Relaxed structures from a DFT study of Sc on Al's site at the threading edge (a-type) dislocation in AlN (P63mc)

They can include metastable forms and reference structures, such as a clean host or a free molecule. Learned potentials proposed many of the starting structures, and made any amorphous part.

The defect in the dipole's cell (Al339N340Sc, charge -1, net moment 1 μB), relaxed in r2SCAN:
680
Lattice="26.4386 0 -0.0002 1.6211 26.9622 -0.0001 0 0 9.9566" pbc="T T T"
Al 24.016 18.929 0.009
Al 21.161 19.295 -0.001
Al 23.162 21.96 0.042
N 11.915 8.902 1.845
N 9.06 9.098 1.826
N 25.266 16.213 1.843
N 26.61 19.019 1.806
N 23.97 19.053 1.82
N 27.304 21.888 1.843
N 25.313 0.143 1.9
N 22.058 0.151 1.9
N 2.188 0.28 1.897
N 18.766 0.299 1.9
N 5.525 0.457 1.895
N 15.469 0.478 1.899
N 8.866 0.698 1.905
N 12.163 0.654 1.902
N 0.477 2.834 1.897
N 23.696 2.805 1.895
N 20.485 2.863 1.897
N 3.753 2.961 1.899
N 17.235 3.003 1.899
N 7.097 3.176 1.891
N 13.943 3.181 1.901
N 10.576 3.388 1.911
N 1.985 5.547 1.892
N 22.136 5.506 1.892
N 25.276 5.485 1.891
N 18.986 5.601 1.895
N 5.144 5.702 1.881
N 15.807 5.759 1.899
N 12.592 5.981 1.906
N 9.452 6.45 1.892
N 23.731 8.188 1.884
N 26.776 8.205 1.883
N 3.366 8.318 1.884
N 20.694 8.264 1.886
N 17.688 8.412 1.886
N 6.345 8.494 1.881
N 14.737 8.608 1.879
N 22.266 10.94 1.877
N 25.247 10.891 1.874
N 1.785 10.97 1.875
N 19.316 11.099 1.882
N 4.72 11.168 1.878
N 16.389 11.287 1.881
N 13.496 11.512 1.87
N 7.549 11.556 1.865
N 10.571 11.677 1.856
N 23.776 13.598 1.864
N 26.731 13.608 1.862
N 3.205 13.824 1.872
N 20.858 13.78 1.876
N 17.94 13.977 1.881
N 6.079 14.141 1.873
N 15.021 14.168 1.878
N 9.062 14.301 1.871
N 12.072 14.311 1.872
N 1.709 16.447 1.858
N 22.388 16.438 1.864
N 19.486 16.662 1.878
N 4.587 16.762 1.871
N 16.551 16.839 1.881
N 7.556 16.943 1.875
N 10.569 17.008 1.877
N 13.582 16.97 1.879
N 21.124 19.322 1.874
N 2.993 19.379 1.864
N 18.161 19.493 1.882
N 5.975 19.569 1.875
N 15.144 19.624 1.884
N 9.022 19.671 1.881
N 12.089 19.687 1.883
N 23.276 21.866 1.868
N 4.107 22.093 1.883
N 20.037 22.06 1.882
N 16.849 22.225 1.89
N 7.333 22.266 1.887
N 10.517 22.345 1.89
N 13.681 22.331 1.891
N 25.294 24.382 1.909
N 2.243 24.573 1.896
N 21.919 24.568 1.902
N 5.575 24.761 1.892
N 18.618 24.753 1.896
N 8.875 24.945 1.895
N 15.354 24.92 1.896
N 12.113 25.004 1.897
Sc 25.449 20.747 2.362
Al 2.529 21.129 2.448
Al 25.306 1.948 2.477
Al 22.081 1.958 2.477
Al 2.135 2.067 2.479
Al 18.829 2.092 2.479
Al 5.441 2.225 2.485
Al 15.55 2.268 2.479
Al 8.871 2.523 2.48
Al 12.223 2.461 2.477
Al 0.425 4.631 2.481
Al 23.701 4.603 2.479
Al 3.592 4.746 2.486
Al 20.539 4.662 2.48
Al 17.354 4.796 2.481
Al 14.132 4.972 2.479
Al 10.81 5.213 2.474
Al 1.887 7.343 2.484
Al 22.191 7.302 2.482
Al 25.259 7.28 2.481
Al 19.141 7.398 2.484
Al 4.925 7.486 2.493
Al 16.129 7.55 2.485
Al 13.186 7.743 2.483
Al 7.959 7.77 2.492
Al 10.423 8.06 2.458
Al 23.745 9.978 2.48
Al 26.757 9.994 2.48
Al 3.31 10.11 2.482
Al 20.748 10.059 2.482
Al 17.791 10.214 2.482
Al 6.268 10.325 2.474
Al 14.863 10.404 2.479
Al 11.98 10.655 2.476
Al 9.092 10.782 2.473
Al 22.274 12.725 2.478
Al 25.256 12.67 2.475
Al 1.802 12.753 2.475
Al 19.344 12.898 2.48
Al 4.734 12.974 2.473
Al 16.423 13.087 2.479
Al 7.605 13.312 2.48
Al 13.506 13.289 2.479
Al 10.572 13.421 2.48
Al 23.776 15.365 2.473
Al 26.762 15.375 2.468
Al 3.229 15.619 2.47
Al 20.879 15.575 2.479
Al 17.968 15.779 2.479
Al 6.114 15.92 2.477
Al 15.031 15.956 2.48
Al 9.076 16.071 2.48
Al 12.067 16.081 2.481
Al 25.282 17.952 2.454
Al 1.657 18.239 2.455
Al 22.492 18.231 2.481
Al 19.594 18.461 2.479
Al 4.529 18.553 2.471
Al 16.618 18.632 2.479
Al 7.519 18.725 2.476
Al 10.558 18.789 2.478
Al 13.602 18.753 2.479
Al 21.596 21.076 2.46
Al 5.762 21.344 2.465
Al 18.394 21.274 2.47
Al 15.238 21.41 2.474
Al 8.943 21.453 2.472
Al 12.096 21.473 2.475
Al 23.542 23.611 2.477
Al 27.062 23.627 2.463
Al 20.215 23.835 2.473
Al 3.954 23.865 2.465
Al 16.947 24.011 2.474
Al 7.26 24.051 2.47
Al 10.505 24.135 2.474
Al 13.716 24.122 2.474
Al 25.302 26.215 2.474
Al 2.18 26.355 2.475
Al 21.999 26.355 2.478
Al 5.51 26.541 2.475
Al 18.699 26.539 2.477
Al 8.858 26.742 2.474
Al 15.403 26.715 2.475
Al 12.127 26.808 2.474
Al 6.614 4.812 2.583
N 10.475 8.027 4.322
N 11.986 10.637 4.348
N 9.106 10.759 4.327
N 23.768 15.339 4.346
N 26.767 15.358 4.343
N 25.249 17.946 4.316
N 1.681 18.199 4.332
N 22.079 1.975 4.387
N 25.308 1.968 4.386
N 2.14 2.096 4.386
N 18.83 2.111 4.386
N 5.458 2.273 4.389
N 15.552 2.293 4.388
N 12.224 2.488 4.395
N 8.869 2.557 4.401
N 0.426 4.642 4.381
N 23.702 4.611 4.381
N 20.541 4.67 4.382
N 3.603 4.766 4.381
N 17.363 4.804 4.383
N 6.753 4.935 4.355
N 14.147 4.98 4.386
N 10.83 5.215 4.393
N 1.885 7.337 4.374
N 22.193 7.297 4.374
N 25.259 7.277 4.374
N 19.149 7.388 4.374
N 4.914 7.475 4.37
N 16.151 7.532 4.372
N 7.928 7.689 4.37
N 13.226 7.713 4.364
N 20.743 10.042 4.37
N 23.744 9.966 4.368
N 26.762 9.982 4.367
N 3.319 10.095 4.367
N 17.788 10.193 4.371
N 6.28 10.294 4.372
N 14.863 10.38 4.368
N 1.816 12.735 4.36
N 22.265 12.703 4.363
N 25.259 12.653 4.358
N 4.756 12.947 4.367
N 19.332 12.874 4.369
N 16.411 13.063 4.37
N 7.627 13.289 4.356
N 13.499 13.27 4.363
N 10.574 13.403 4.353
N 20.868 15.549 4.365
N 3.251 15.591 4.358
N 17.957 15.755 4.371
N 6.134 15.899 4.361
N 15.022 15.938 4.37
N 9.084 16.059 4.362
N 12.065 16.068 4.365
N 22.469 18.195 4.36
N 19.582 18.44 4.37
N 4.543 18.534 4.36
N 16.611 18.619 4.375
N 7.526 18.718 4.368
N 13.598 18.746 4.373
N 10.559 18.785 4.371
N 25.913 20.687 4.402
N 2.575 21.138 4.381
N 21.484 21.095 4.365
N 18.369 21.28 4.383
N 5.772 21.355 4.378
N 15.231 21.415 4.381
N 8.945 21.463 4.378
N 12.094 21.48 4.379
N 23.555 23.602 4.392
N 27.041 23.662 4.392
N 3.959 23.901 4.382
N 20.208 23.867 4.389
N 16.942 24.033 4.387
N 7.266 24.079 4.384
N 13.714 24.14 4.385
N 10.507 24.154 4.383
N 25.299 26.237 4.392
N 2.182 26.384 4.388
N 22.002 26.372 4.389
N 5.517 26.58 4.386
N 18.695 26.57 4.387
N 15.4 26.741 4.389
N 8.863 26.775 4.39
N 12.127 26.832 4.39
Al 5.172 5.705 4.948
Al 12.622 5.988 4.948
Al 9.495 6.521 4.936
Al 9.083 9.05 4.943
Al 25.261 16.237 4.948
Al 26.588 19.037 4.935
Al 22.058 0.165 4.963
Al 25.313 0.157 4.961
Al 2.185 0.301 4.963
Al 18.771 0.314 4.965
Al 5.524 0.492 4.962
Al 15.472 0.501 4.966
Al 8.868 0.718 4.962
Al 12.165 0.675 4.964
Al 0.475 2.849 4.963
Al 23.696 2.816 4.964
Al 20.487 2.875 4.964
Al 3.751 2.983 4.958
Al 17.241 3.018 4.964
Al 7.096 3.239 4.952
Al 13.952 3.2 4.962
Al 10.585 3.408 4.96
Al 22.138 5.51 4.965
Al 25.276 5.49 4.965
Al 1.984 5.554 4.963
Al 18.994 5.604 4.963
Al 15.824 5.761 4.959
Al 23.732 8.186 4.968
Al 26.777 8.203 4.968
Al 3.367 8.314 4.97
Al 20.696 8.257 4.968
Al 17.696 8.399 4.968
Al 6.359 8.471 4.964
Al 14.752 8.587 4.968
Al 11.928 8.879 4.957
Al 22.264 10.931 4.969
Al 25.25 10.886 4.968
Al 1.794 10.964 4.968
Al 19.312 11.083 4.969
Al 4.735 11.151 4.966
Al 16.385 11.266 4.969
Al 7.577 11.526 4.964
Al 13.492 11.493 4.966
Al 10.571 11.654 4.963
Al 23.775 13.593 4.966
Al 26.737 13.608 4.964
Al 3.221 13.809 4.964
Al 20.853 13.766 4.967
Al 17.933 13.958 4.968
Al 6.102 14.119 4.965
Al 15.013 14.149 4.969
Al 9.07 14.287 4.965
Al 12.066 14.295 4.968
Al 1.711 16.44 4.955
Al 22.396 16.433 4.964
Al 19.489 16.646 4.968
Al 4.596 16.745 4.962
Al 16.548 16.822 4.971
Al 7.56 16.932 4.966
Al 10.569 17 4.968
Al 13.577 16.958 4.971
Al 23.983 19.136 4.99
Al 21.145 19.313 4.964
Al 2.97 19.36 4.955
Al 18.17 19.483 4.973
Al 5.963 19.564 4.966
Al 15.145 19.618 4.972
Al 9.017 19.669 4.968
Al 12.087 19.685 4.97
Al 23.184 21.796 5.031
Al 27.254 21.834 4.964
Al 4.098 22.107 4.96
Al 20.011 22.076 4.976
Al 16.844 22.234 4.97
Al 7.327 22.279 4.964
Al 13.68 22.338 4.968
Al 10.515 22.354 4.967
Al 25.294 24.39 4.958
Al 2.227 24.575 4.961
Al 21.931 24.563 4.971
Al 5.569 24.786 4.963
Al 18.62 24.777 4.968
Al 15.354 24.938 4.967
Al 8.875 24.964 4.964
Al 12.113 25.019 4.965
N 11.915 8.902 6.824
N 9.06 9.098 6.805
N 13.496 11.513 6.848
N 7.549 11.556 6.843
N 10.571 11.677 6.834
N 23.777 13.601 6.843
N 26.732 13.607 6.839
N 9.062 14.3 6.849
N 25.272 16.211 6.806
N 1.713 16.442 6.835
N 22.404 16.459 6.848
N 4.589 16.761 6.85
N 26.642 19.02 6.811
N 3.003 19.372 6.837
N 25.312 0.141 6.877
N 22.057 0.157 6.879
N 2.183 0.272 6.876
N 18.763 0.305 6.877
N 5.524 0.456 6.874
N 15.468 0.479 6.877
N 8.865 0.698 6.883
N 12.163 0.654 6.88
N 0.476 2.833 6.875
N 23.697 2.806 6.874
N 20.485 2.865 6.876
N 3.752 2.958 6.878
N 17.233 3.006 6.877
N 7.097 3.175 6.87
N 13.942 3.181 6.88
N 10.576 3.388 6.89
N 1.985 5.547 6.87
N 22.136 5.506 6.871
N 25.277 5.485 6.869
N 18.986 5.602 6.874
N 5.144 5.7 6.859
N 15.807 5.76 6.878
N 12.592 5.982 6.884
N 9.452 6.45 6.87
N 23.731 8.189 6.862
N 26.776 8.205 6.861
N 3.366 8.317 6.862
N 20.694 8.265 6.864
N 17.688 8.413 6.865
N 6.345 8.493 6.859
N 14.737 8.608 6.858
N 22.267 10.942 6.855
N 25.247 10.891 6.852
N 1.785 10.969 6.853
N 19.317 11.101 6.86
N 4.721 11.168 6.857
N 16.39 11.288 6.859
N 3.207 13.821 6.85
N 20.862 13.787 6.856
N 17.941 13.979 6.859
N 6.079 14.14 6.851
N 15.022 14.168 6.856
N 12.073 14.311 6.85
N 19.491 16.666 6.857
N 16.553 16.839 6.859
N 7.557 16.943 6.853
N 10.57 17.008 6.856
N 13.583 16.97 6.858
N 24.042 19.147 6.869
N 21.135 19.334 6.85
N 18.165 19.493 6.862
N 5.978 19.57 6.853
N 15.145 19.624 6.863
N 9.023 19.671 6.859
N 12.09 19.687 6.862
N 27.214 21.822 6.892
N 23.207 21.902 6.876
N 4.097 22.09 6.865
N 20.024 22.062 6.88
N 16.845 22.225 6.872
N 7.33 22.266 6.867
N 10.517 22.345 6.868
N 13.68 22.331 6.87
N 25.284 24.391 6.881
N 2.224 24.546 6.876
N 21.912 24.585 6.88
N 5.571 24.758 6.872
N 18.616 24.756 6.876
N 8.874 24.944 6.874
N 15.353 24.92 6.875
N 12.113 25.004 6.875
Al 10.423 8.06 7.437
Al 23.784 15.37 7.446
Al 26.764 15.371 7.442
Al 3.233 15.614 7.448
Al 25.296 17.94 7.41
Al 1.685 18.222 7.437
Al 22.533 18.27 7.427
Al 4.538 18.552 7.449
Al 25.714 20.563 7.393
Al 2.531 21.11 7.428
Al 21.606 21.091 7.426
Al 5.759 21.343 7.444
Al 18.391 21.274 7.449
Al 23.537 23.612 7.428
Al 27.013 23.612 7.439
Al 20.22 23.841 7.445
Al 3.946 23.861 7.445
Al 7.259 24.05 7.449
Al 25.299 26.219 7.447
Al 21.996 26.364 7.45
Al 25.306 1.947 7.454
Al 22.081 1.961 7.455
Al 2.133 2.062 7.457
Al 18.828 2.095 7.456
Al 5.44 2.223 7.463
Al 15.55 2.269 7.457
Al 8.87 2.523 7.459
Al 12.223 2.461 7.456
Al 0.425 4.63 7.459
Al 23.702 4.604 7.458
Al 3.591 4.744 7.465
Al 20.539 4.663 7.458
Al 17.354 4.797 7.459
Al 14.132 4.972 7.457
Al 10.81 5.213 7.453
Al 1.887 7.342 7.462
Al 22.191 7.303 7.46
Al 25.259 7.28 7.459
Al 19.141 7.399 7.462
Al 4.925 7.485 7.471
Al 16.129 7.551 7.463
Al 13.186 7.743 7.461
Al 7.959 7.77 7.471
Al 23.745 9.979 7.458
Al 26.757 9.994 7.457
Al 3.31 10.11 7.46
Al 20.749 10.06 7.46
Al 17.792 10.215 7.46
Al 6.268 10.324 7.452
Al 14.864 10.405 7.457
Al 11.98 10.655 7.454
Al 9.092 10.782 7.451
Al 22.276 12.727 7.455
Al 25.257 12.67 7.451
Al 1.802 12.751 7.453
Al 19.347 12.902 7.457
Al 4.735 12.972 7.452
Al 16.424 13.088 7.457
Al 7.606 13.312 7.458
Al 13.507 13.289 7.457
Al 10.572 13.421 7.458
Al 20.89 15.587 7.451
Al 17.973 15.78 7.456
Al 6.116 15.919 7.455
Al 15.033 15.956 7.458
Al 9.077 16.071 7.458
Al 12.068 16.081 7.459
Al 19.609 18.465 7.451
Al 16.622 18.632 7.456
Al 7.521 18.725 7.454
Al 10.559 18.789 7.456
Al 13.603 18.753 7.457
Al 15.237 21.409 7.453
Al 8.942 21.453 7.451
Al 12.095 21.473 7.454
Al 16.948 24.011 7.452
Al 10.504 24.135 7.452
Al 13.716 24.122 7.453
Al 2.172 26.34 7.45
Al 5.507 26.538 7.453
Al 18.698 26.542 7.454
Al 8.857 26.741 7.452
Al 15.403 26.715 7.454
Al 12.127 26.808 7.453
Al 6.613 4.811 7.561
N 6.753 4.934 9.333
N 4.915 7.475 9.348
N 16.151 7.532 9.35
N 7.928 7.689 9.348
N 13.226 7.713 9.342
N 10.475 8.027 9.3
N 20.743 10.041 9.348
N 23.744 9.965 9.346
N 26.763 9.98 9.345
N 3.321 10.092 9.345
N 17.788 10.193 9.349
N 14.862 10.381 9.347
N 11.986 10.637 9.326
N 9.107 10.759 9.305
N 25.261 12.648 9.336
N 1.821 12.727 9.337
N 22.264 12.701 9.34
N 4.758 12.947 9.345
N 19.332 12.874 9.346
N 16.412 13.064 9.348
N 7.628 13.289 9.334
N 13.499 13.271 9.341
N 10.574 13.404 9.331
N 23.772 15.33 9.324
N 26.781 15.337 9.32
N 20.868 15.549 9.338
N 3.252 15.592 9.336
N 17.959 15.756 9.348
N 6.134 15.899 9.34
N 15.023 15.939 9.348
N 9.085 16.059 9.341
N 12.065 16.068 9.343
N 25.3 17.873 9.269
N 1.682 18.202 9.311
N 22.479 18.192 9.311
N 19.599 18.443 9.347
N 4.541 18.535 9.339
N 7.524 18.719 9.346
N 10.56 18.785 9.349
N 2.538 21.122 9.346
N 22.08 1.982 9.365
N 25.31 1.971 9.364
N 2.139 2.095 9.363
N 18.828 2.117 9.364
N 5.457 2.271 9.367
N 15.552 2.292 9.366
N 12.224 2.487 9.374
N 8.869 2.557 9.379
N 0.426 4.643 9.359
N 23.702 4.613 9.359
N 20.541 4.672 9.36
N 3.603 4.765 9.359
N 17.362 4.806 9.361
N 14.147 4.98 9.364
N 10.83 5.215 9.372
N 1.886 7.337 9.352
N 22.192 7.297 9.352
N 25.259 7.277 9.352
N 19.149 7.389 9.352
N 6.281 10.294 9.351
N 16.618 18.62 9.353
N 13.601 18.747 9.352
N 25.727 20.667 9.352
N 21.597 21.077 9.366
N 18.398 21.276 9.363
N 5.761 21.354 9.356
N 15.24 21.414 9.361
N 8.943 21.463 9.357
N 12.096 21.479 9.358
N 23.555 23.669 9.364
N 27.018 23.667 9.357
N 3.95 23.896 9.36
N 20.222 23.864 9.365
N 16.948 24.03 9.365
N 7.264 24.077 9.362
N 13.716 24.139 9.363
N 10.507 24.153 9.362
N 25.302 26.252 9.37
N 2.179 26.381 9.363
N 21.997 26.395 9.366
N 5.515 26.577 9.364
N 18.698 26.568 9.366
N 15.401 26.74 9.368
N 8.862 26.774 9.368
N 12.127 26.831 9.368
Al 22.059 0.175 9.941
Al 25.316 0.163 9.939
Al 2.183 0.3 9.94
Al 18.767 0.324 9.945
Al 5.523 0.491 9.94
Al 15.472 0.5 9.944
Al 8.868 0.717 9.94
Al 12.165 0.674 9.942
Al 23.697 2.818 9.942
Al 0.477 2.851 9.941
Al 20.486 2.878 9.942
Al 3.751 2.983 9.936
Al 17.239 3.021 9.942
Al 7.096 3.238 9.93
Al 13.952 3.2 9.94
Al 10.585 3.408 9.938
Al 22.138 5.511 9.943
Al 25.276 5.491 9.943
Al 1.985 5.554 9.941
Al 18.993 5.605 9.942
Al 5.173 5.705 9.926
Al 15.824 5.762 9.937
Al 12.621 5.988 9.927
Al 9.495 6.521 9.914
Al 23.731 8.185 9.946
Al 26.777 8.202 9.946
Al 3.368 8.313 9.948
Al 20.696 8.257 9.946
Al 17.695 8.4 9.946
Al 6.359 8.471 9.942
Al 14.751 8.587 9.947
Al 11.928 8.879 9.935
Al 9.083 9.05 9.921
Al 22.263 10.929 9.947
Al 25.25 10.882 9.946
Al 1.796 10.959 9.947
Al 19.312 11.083 9.946
Al 4.735 11.151 9.944
Al 16.385 11.267 9.947
Al 7.577 11.526 9.943
Al 13.492 11.494 9.945
Al 10.571 11.654 9.941
Al 23.774 13.583 9.945
Al 26.744 13.593 9.944
Al 3.221 13.809 9.942
Al 20.852 13.764 9.944
Al 17.933 13.958 9.946
Al 6.102 14.119 9.944
Al 15.013 14.149 9.947
Al 9.07 14.287 9.943
Al 12.066 14.295 9.946
Al 25.278 16.189 9.941
Al 1.712 16.437 9.937
Al 22.394 16.414 9.939
Al 19.49 16.644 9.946
Al 4.597 16.745 9.941
Al 16.549 16.822 9.949
Al 7.561 16.932 9.945
Al 10.569 17 9.947
Al 13.578 16.958 9.949
Al 26.578 19.014 9.919
Al 2.967 19.357 9.943
Al 5.961 19.563 9.946
Al 15.15 19.617 9.95
Al 9.016 19.669 9.947
Al 12.089 19.685 9.948
Al 27.218 21.844 9.915
Al 4.08 22.102 9.939
Al 20.043 22.071 9.946
Al 16.857 22.231 9.947
Al 7.322 22.278 9.942
Al 13.684 22.337 9.946
Al 10.515 22.354 9.945
Al 25.301 24.419 9.94
Al 2.221 24.574 9.939
Al 21.919 24.604 9.946
Al 5.565 24.783 9.941
Al 18.625 24.773 9.945
Al 15.357 24.935 9.945
Al 8.874 24.963 9.942
Al 12.114 25.018 9.943
Al 18.179 19.479 9.951
